Simulation summary

compound, space group, system, functional, mean NN distance [Å], distance from oxygen to the closest atom in its first coordination shell [Å], longest O–neighbour distance in the first coordination sphere [Å]
ruthenia, P4₂/mnm, "under biaxial strain of +3% in the (110) plane, other dimensions fixed", DFT-r2SCAN, 1.971, 1.945, 2.040